Calculations on ζ′-Au$_5$Sn with TPSS (remark: doubtful) yield a density of states within about 0.4 eV of the Fermi level of 0.256 states/eV per atom.
With PBE+D3(BJ), we obtain for the (11-20) surface of GaAlN2 in P3m1 (7.9 Å film) an ionization energy of 5.70 eV.
With DFT-PBEsol, we obtain for Mo$_3$S$_4$SeTe in Cm, no. 8 a calculated smallest direct gap of 1.414 eV.
Calculations on a (001)-oriented surface of Sc$_2$InN$_3$ in Immm, no. 71 (14.4 Å film) with DFT-PBEsol yield an electron affinity of 3.42 eV.
Calculations on a (001)-oriented surface of Ti$_2$NbN$_3$ in I4/mmm, no. 139 (19.2 Å film) with DFT (LDA) yield a density of states within about 0.2 eV of the Fermi level of 0.429 states/eV per atom.
With DFT-r2SCAN, we obtain for ZnCr$_2$O$_4$ in I4$_1$/amd, no. 141 a largest spin moment on one atom of 2.405 μB.
With DFT-r2SCAN, we obtain for SiO2 in P6422 (remark: doubtful: it includes the strain energy of another functional's geometry) a formation energy of -3.04 eV per atom. In experiments on SiO2 (low quartz, P3121), the formation enthalpy is -910.86 kJ/mol (298.15 K, fluorine combustion calorimetry).
With HSE06@PBE, we obtain for SnCd$_2$F$_6$ in I4/mmm, no. 139 a calculated smallest direct gap of 4.037 eV.
With PET-OMat-S (machine-learned potential), we obtain for ScGa$_3$Al$_2$N$_6$ in P3m1, no. 156 a bulk modulus of 167 GPa.
With MS2, we obtain for Cd$_{12}$S$_{10}$TeSe in P1, no. 1 (remark: doubtful: it includes the strain energy of another functional's geometry) a formation energy of -0.58 eV per atom.
Calculations on a neutral P vacancy (next to 4 Al) in GaAl4P5 in I-4 (30-atom cell, from the pure elements) with DFT-PBE yield a formation energy of 4.28 eV.
Calculations on Ti$_3$SnO$_8$ in C222, no. 21 with MACE-MPA-0 (machine-learned potential) yield a volume of 12.4 Å³ per atom.
With HSEsol, we obtain for gallium at the silicon position ($\mathrm{Ga_{Si}}$) (site 2 of 2) in GeSi$_2$N$_4$ in P2$_1$/m, no. 11 (1 in 8) (remark: doubtful) a net spin moment of the cell of 0.500 μB and a largest spin moment on one atom of 0.302 μB.
With DFT (LDA), we obtain for PdAsP in Cc, no. 9 a transverse speed of sound in a polycrystal of 2.861 km/s and an elastic Debye temperature of 366.4 K.
Calculations on Ga$_3$PAs$_2$ in Imm2, no. 44 with HSE06@PBE yield a calculated band gap of 1.72 eV.
Calculations on fluorite-type Al2Cu in Fm-3m with rev-vdW-DF2 yield a density of states within about 0.2 eV of the Fermi level of 0.280 states/eV per atom and a mean Fermi velocity of 11.50 10⁵ m/s.